* amorphous ternary oxide containing gallium and zinc in a mole ratio of 2 to 1, O atom (neighbours Ga at 1.86 Å (which has 4 O), Ga at 1.89 Å (3 O), Zn at 1.98 Å (4 O); 3.79 Å from the defect) at an O vacancy holding one H (charge 0; as H on metal; the missing O was bonded to 2 Ga and 1 Zn; nearest metals Ga at 1.8 Å, Ga at 1.9 Å, Zn at 3.3 Å, Ga at 3.3 Å and Ga at 3.3 Å): r²SCAN (remark: a learned potential made the glass; the structure isn't a minimum in HSE06; it may ionize in a larger cell; this form is never the stable one in HSE06) integrated s spin density within the atom's PAW sphere 0.010 electrons, on-site p spin magnetisation within the PAW radius 0.053 electrons
* corundum (Al₂O₃), complex of Ga replacing Al and an O vacancy (Ga_Al–V_O), spin-polarized, total moment 1 μB at charge state -1 and 0 μB at charge state -2: HSE06 offset ΔQ of the potential energy curve minima for charge states -1 and -2 3.44 amu^½ Å, ΔR_max between charge states -1 and -2 0.36 Å
* Ru(CO)₅* → Ru(CO)₄* + CO* on Ru(0001): r2SCAN+rVV10//rev-vdW-DF2 (remark: the same calculation in rev-vdW-DF2 missed its lab check; a ligand is bound by another atom than usual; it probably has a faster way to split) activation energy from the adsorbed reactant 0.08 eV
* α-cristobalite SiO₂(101) with a single-silanol density of 4.9 nm⁻², reaction O-Zr(NEtMe)2(OH)* + H2O → O-Zr(NEtMe)(OH)2* + HNEtMe (co-reactant's ligand exchange; following O-H* + Zr(NEtMe)4 → O-Zr(NEtMe)3* + HNEtMe and then O-Zr(NEtMe)3* + H2O → O-Zr(NEtMe)2(OH)* + HNEtMe; the grafted Zr is bonded to one O and one OH of the surface), slab area 1.63 nm² per cell: HSE06-D3(BJ)//r2SCAN+rVV10 lowest unoccupied orbital energy of the slab on the vacuum scale after the step, once any gaseous product has left -1.09 eV
* 2H-AlN, complex of Ga replacing Al and a N vacancy (Ga_Al–V_N), q = +3: r²SCAN 2-atom average of the Al net atomic charge (Bader) at 3.8 Å from the defect center 2.41 e, 2-atom average of the N net atomic charge (Bader) at 3.8 Å from the defect center -2.41 e, N Bader charge (one atom, 5.3 Å from the defect center) -2.45 e
* Al₂O₃ (amorphous) contacted on both sides by TiN(001), Ti atom (bonded to 1 O at 1.97 Å and 5 N at 2.05 to 2.21 Å; bonded to the added O; in the electrode's outer plane) at interstitial O (1.9 Å into the amorphous Al2O3 from the electrode's outer plane) in a stack: PBEsol ΔSCF on r2SCAN geometries (remark: atoms' shifts narrowly missed their lab check; one small model of the interface; the stack has a lower, rebuilt form; includes a wider rearrangement of the stack) Ti 2p chemical shift relative to the same atom in the absence of the defect 0.24 eV, Ti 2p ΔBE, initial-state part (with defect minus without, same atom) 0.25 eV, final-state term of ΔEB(Ti 2p) relative to the same atom in the defect-free model -0.01 eV
* monolayer α-In₂Se₃-type Ga₂S₂Se whose planes run S, Ga, S, Ga, Se from the bottom, top-tetrahedral reversed form strained to the lattice of the bottom-tetrahedral polar form: LDA (remark: not checked against measurements) valence band maximum with respect to the top-surface vacuum level -5.370 eV, conduction band minimum relative to the top vacuum level -3.558 eV
* amorphous Si3N4 with 4.3 NH2 and 4.3 NH per nm², band of the wag of NH2 bonded to Si (the higher in wavenumber of 2 such; one mode per cell) at the reacting site after the step N-H* + SiMe3(NMe2) → N-SiMe3* + HNMe2, 1.2 nm² cell: r2SCAN+rVV10 (remark: such values missed their lab check in r2SCAN+rVV10; one small patch, and a learned potential made the glass; the product may have lower forms) harmonic wavenumber 735 cm⁻¹
* HfO₂ on SiO₂ on Si(001) (model 2), Si atom (bonded to 1 F at 1.60 Å, 1 O at 1.63 Å and 2 Si at 2.33 Å; bonded to the added F; 0.6 Å into the Si from the Si/SiO2 interface at the channel's upper face) at a Si dangling bond (backed by two Si and one O) with added F (charge 0; 0.1 Å into the amorphous SiO2 from the Si/SiO2 interface at the channel's upper face) in a stack: PBEsol ΔSCF on HSE06 geometries (remark: atoms' shifts narrowly missed their lab check; one small model of the interface; the frozen core made Si's shifts 12% too large in test molecules) Si 2p binding energy minus its mean over interior atoms of the silicon without the defect 1.78 eV, Si 2p core-level shift in the initial-state approximation, relative to the average for atoms inside the silicon in the absence of the defect 1.05 eV, final-state component of the Si 2p CLS (vs. defect-free Si interior average) 0.73 eV
* WC in P-6m2, one S atom captured by the W monovacancy: r²SCAN (remark: not checked against measurements) base-10 logarithm of the number of vacancies per host atom needed to bind half of the sulfur atoms at 100 °C -74.8, base-10 logarithm of the number of vacancies per host atom needed to bind half of the sulfur atoms at 400 °C -41.7, base-10 logarithm of the number of vacancies per host atom needed to bind half of the sulfur atoms at 800 °C -26.3
* vacancy-compensated La-doped Pca2₁ HfO₂, La on 6.25% of cation sites and vacancies on 1.56% of O sites, (111) film, +2% epitaxial strain, one Hf₃₀La₂O₆₃ SQS supercell: r2SCAN+rVV10 (remark: not checked against measurements) calculated E_gap (counting any defect levels) 4.02 eV
* hexagonal La₂O₃, complex of Ge replacing La and N replacing O (Ge_La–N_O), charge +3, spin 1/2, on the O site with 4 La at a mean 2.39 Å, about C1 symmetry, nucleus: La with 6 O at 2.29 to 2.76 Å and 1 N at 2.71 Å, 2.71 Å from the atom with the most spin: PBEsol on HSE06 geometries (remark: the isotropic part lacks core polarization) ¹³⁹La isotropic hyperfine coupling constant -3.40 MHz, ¹³⁹La dipolar hyperfine term A_dip (A∥ = A_iso + 2A_dip) 4.48 MHz